| formula | symmetry | case | theory | result |
|---|---|---|---|---|
| rhombohedral Ni1 Ta2 V3 | R-3m | - | PET-OMat-S (machine-learned potential) | volume 14.6 Å³/atom |
| Zr2PbGeS6Se2 | Cm | +1% biaxial strain in the (100) plane | r²SCAN+D3(BJ) | longest distance from Zr to its first shell of neighbours 2.879 Å; strain normal to the (100) plane -1.079 % |